DFT results

crystal & symmetry & experiment & theory & remark & site magnetic moment (max.) [μ_B] & J$_{s}$ [T] & absolute spin polarisation at the Fermi level [%] & energy gain of the FM state over the most stable alternative spin configuration [meV per magnetic atom] \\
\hline
MnNiSi & P-62m & MnNiSi (orthorhombic Co2P type, Pnma): saturation moment per atom 0.837 μB (powder, Faraday method) & r²SCAN+rVV10 & the magnetic order is undecided & 3.27 & 1.06 & 18 & 3 \\